Calculated properties

r2SCAN+rVV10 run on MgInBr₃ [Pnma, #62] finished: me* = 0.54 m_e
DFT (PBEsol) run on ZnLa₂C₂ [I4/mmm, #139] finished: calculated E_gap = 0.00 eV
PET-OMat-S (machine-learned potential) run on CaZn5Se6 [C2/m] finished: E_f = -0.66 eV atom⁻¹
r2SCAN meta-GGA run on NbPt2Co [P4/mmm] finished: density of states within about 0.2 eV of the Fermi energy = 0.393 states/eV per atom, mean carrier speed at the Fermi energy = 2.908 10⁵ m/s, Hill shear modulus = 130.6 GPa, E_Hill = 337.1 GPa, C11 = 399.3 GPa, C12 = 209.8 GPa